DFT results

hafnium aluminum carbide (Hf$_3$AlC) (Cmcm, orthorhombic), S atom occupying a C lattice site (SC), on 1 of 6 sublattice sites by WC => density of states within about 0.4 eV of the Fermi energy 0.577 states/eV per atom
Hf$_3$Zr$_2$S$_9$Te (Cm, monoclinic) by r²SCAN+D3(BJ) => average volume per atom 23.7 Å^3/atom
La$_8$SiGe$_7$ (Cm, monoclinic) by GGA-PBEsol => calculated E$_g$ 0.00 eV
Ag-In compound Ag$_3$In (P6$_3$/mmc, hexagonal), Sn atom occupying an In lattice site (SnIn), on 1 of 6 sublattice sites by rev-vdW-DF2 => density of states within about 0.4 eV of the Fermi energy 0.316 states/eV per atom
Pt-In compound Pt$_3$In$_2$ (P6$_3$/mmc, hexagonal), Co atom occupying a Pt lattice site (CoPt), on 1 of 24 sublattice sites by r²SCAN => density of states within about 0.4 eV of the Fermi energy 0.231 states/eV per atom, spin polarization near the Fermi level -5.92 %, total spin magnetic moment of the cell 2.038 μB, highest spin magnetic moment among all atomic sites 2.028 μB
silver chromium gallium fluoride (Ag$_2$CrGaF$_8$) (Cmmm, orthorhombic), (010) facet, thickness t = 3.8 Å by r²SCAN+rVV10 => highest spin magnetic moment among all atomic sites 2.553 μB
Y-Ni-Cu compound YNi$_2$Cu$_4$ (I4/mmm, tetragonal), (101) facet, thickness t = 7.6 Å by HSE12s+SOC => calculated E$_g$ 0.00 eV
strontium magnesium iridium oxide (SrMgIrO$_6$) (P312, trigonal), (11$\bar{2}$0) facet, thickness t = 10.4 Å by rMS-RPBEl => ionisation energy 4.93 eV
niobium telluride (NbTe$_5$) (Cmcm, orthorhombic), Ta atom occupying a Nb lattice site (TaNb), on 1 of 6 sublattice sites by r²SCAN+D3(BJ) => unit-cell parameter a 3.808 Å, cell parameter along the b axis 14.46 Å, lattice constant c 13.89 Å, ⟨d$_{NN}$⟩ (dopant site, 8-fold coordination) 2.874 Å, relative variation of the volume per atom 0.292 %
CdAl4P4Se (R3m), neutral Al vacancy (site 4 of 4), 40-atom cell by HSE => calculated widest gap in the density of states around E$_F$ 1.153 eV, calculated E$_{gap}$ (HOMO-LUMO) 0.000 eV
InAl$_4$P$_4$As (R3m, rhombohedral), neutral vacancy on the As sublattice (VAs), periodic cell with 40 atoms by HSE (remark: doubtful) => calculated widest gap in the density of states around E$_F$ 0.653 eV, total spin magnetic moment of the cell 0.500 μB, highest spin magnetic moment among all atomic sites 0.039 μB
sodium gallium iodide (Na$_4$GaI$_5$) (C2/m, monoclinic) by PET-OMat-S (machine-learned potential) => average volume per atom 35.4 Å^3/atom
B4CO4, (110) film, about 12 Å thick (on the ordered crystal's own axes), with Se for the outermost O by GGA-PBEsol => E$_{vac}$ − E$_{CBM}$ 3.90 eV
Si$_3$GeS$_4$ (Cm, monoclinic) by HISS => average electron effective mass 0.30 mₑ
Mg-In-Ga compound Mg$_5$In$_4$Ga (P4/mmm, tetragonal), neutral vacancy on the Mg sublattice (VMg) (site 3 of 3), periodic cell with 40 atoms by r²SCAN => density of states within about 0.4 eV of the Fermi energy 0.361 states/eV per atom
iron germanide (Fe$_9$Ge) (C2/m, monoclinic), (010) facet, thickness t = 4.0 Å by HSE12s => net spin moment 2.86 μB/atom
Ti-Co-Al compound Ti$_5$Co$_3$Al$_2$ (P4/mmm, tetragonal) by GGA-PBEsol (remark: doubtful: it relaxed to a cell whose proportions differ from the given one's by over 8%) => density of states within about 0.2 eV of the Fermi energy 0.949 states/eV per atom, spin polarization near the Fermi level 14.57 %, G$_H$ 60.14 GPa, VRH Young's modulus 158.4 GPa, elastic stiffness coefficient c$_{11}$ 217.5 GPa, elastic stiffness coefficient c$_{12}$ 100.6 GPa
ScGaAlInN$_4$ (Pm, monoclinic), Mg atom occupying a Sc lattice site (MgSc), on 1 of 4 sublattice sites by r²SCAN => unit-cell parameter a 5.432 Å, cell parameter along the b axis 3.290 Å, lattice constant c 5.728 Å, ⟨d$_{NN}$⟩ (dopant site, 4-fold coordination) 2.053 Å, relative variation of the volume per atom -0.739 %
Sc6RuP2 (P31m), neutral Ru-on-P antisite, 27-atom cell by GGA-PBEsol => density of states within about 0.4 eV of the Fermi energy 0.999 states/eV per atom
InAl2PSb2 (P3m1), neutral Al-on-Sb antisite (next to 1 Al and 3 In), 54-atom cell, from the pure elements by MS1 (remark: doubtful: it includes the strain energy of another functional's geometry) => E$_{form}$ 1.07 eV
tantalum sulfide (Ta$_3$S$_2$) (I4/mmm, tetragonal), W atom occupying a Ta lattice site (WTa) (10-fold site), on 1 of 15 sublattice sites by vdW-DF3-opt1 => density of states within about 0.4 eV of the Fermi energy 0.499 states/eV per atom
Sc2Se (P63/mmc) by r²SCAN+SOC => density of states within about 0.4 eV of the Fermi energy 1.274 states/eV per atom
Mg2CdZn2Se5 (I-4m2), neutral Cd-on-Zn antisite, 30-atom cell, from the pure elements by GGA-PBEsol => E$_{form}$ 0.17 eV
barium titanium sulfide (BaTiS$_4$) (C2/c, monoclinic), (001) facet, thickness t = 11.1 Å by HSE => ionisation energy 5.79 eV